DD-PBE0 on HSE06 geometries run on alpha-quartz SiO2 [P3221], F on O's site next to F on O's site, charge +1, spin 1/2, about C1 symmetry, nucleus: F with 2 Si at 1.68 to 1.86 Å, part of the defect, 4.56 Å from the atom with the most spin (remark: this charge is never the stable one) finished: isotropic ¹⁹F hyperfine coupling a = 9.71 MHz, axial ¹⁹F hyperfine coupling b (A∥ = a + 2b) = 2.09 MHz, net spin on the atom (in its Voronoi cell) = 0.001 electrons